Calculated properties

| compound | symmetry | system | functional | remark | electron band mass [m0] |
|---|---|---|---|---|---|
| orthorhombic CSe2 | Pnma, orthorhombic | - | LDA | - | 1.41 |
| monoclinic Mg3Si2GeP6 | C2, monoclinic | - | TASK | doubtful | 0.26 |
| rhombohedral H6SeSBr2 | R3m, rhombohedral | +1% (0001) biaxial strain | r²SCAN+D3(BJ) | doubtful: it relaxed to a cell whose proportions differ from the given one's by over 8% | 0.52 |
| monoclinic RbVOBr4 | C2, monoclinic | - | rev-vdW-DF2 | doubtful | 2.86 |
| C6F4I2 | P21/c | -1% biaxial strain in the (001) plane | r²SCAN+D3(BJ) | - | 0.78 |
| GeSi4C5 | P3m1 | - | HLE17 | - | 0.40 |
| rhombohedral K3TeO3F3 | R3, rhombohedral | +3% (0001) biaxial strain, out-of-plane dimension fixed | r2SCAN | - | 0.76 |
| orthorhombic BaCdH4F8 | F222, orthorhombic | cell parameters taken from SrCdH4F8 | HSE06 | - | 0.59 |
| monoclinic CaGe4O9 | C2, monoclinic | +1% (010) biaxial strain, out-of-plane dimension fixed | PBEsol | - | 0.34 |
| CoRh3Bi4S4 | R3 | - | PBEsol | doubtful: the gap is so narrow that the bands may be inverted | 0.56 |
| Pb3Ge2O7 | R-3c | - | PBEsol | - | 0.82 |
| cubic Yb2FeH6 | Fm-3m, cubic | - | r2SCAN | - | 1.06 |